Ca4Ga2Al (R-3m), (10-11) surface, 8.7 Å film
functional: PBEsol+D3(BJ)
work function: 2.88 eV

NbGa (I41/amd), (001) surface, 9.8 Å film
functional: HSE
remark: doubtful
work function: 4.07 eV

(0 0 1)-oriented ZrGa₂Al₃ surface (C2/c), 11.7 Å thick
functional: GGA-PBEsol
work function: 4.12 eV

gersdorffite-Pca21 (nickel arsenic sulfide), (0 1 0) facet, 16.8 Å thick
functional: BEEF-vdW
work function: 5.08 eV

(1 1 0)-oriented Fr₂NbBr₆ surface (Fm-3m), 7.6 Å thick
functional: HISS
work function: 4.73 eV

(11-20)-oriented Y₂CuAs₂ surface (P6₃/mmc), 8.1 Å thick
functional: DFT-LDA
work function: 3.91 eV

LuNi, (010) film, about 8 Å thick, with Sc for the outermost Lu
functional: HSE
remark: doubtful: this k-mesh is coarse for a metal
work function: 3.66 eV

(1 0 0)-oriented Sr₂SnSb₂ surface (P4/mbm), 16.4 Å thick
functional: r²SCAN
remark: doubtful
work function: 3.05 eV

(11-20)-oriented Sc₂SbTe surface (R-3m), 6.2 Å thick
functional: DFT-LDA
work function: 4.03 eV

SrZn2In (R3m), (11-20) surface, 6.6 Å film
functional: r²SCAN
work function: 3.43 eV

Y₂CuGa, thin (110)-oriented layer, t ≈ 7 Å, outermost Ga atoms replaced with In
functional: SOGGA
work function: 3.82 eV

(1 0 0)-oriented BaY₂O₂ surface (I4/mmm), 7.9 Å thick
functional: HSE
work function: 2.26 eV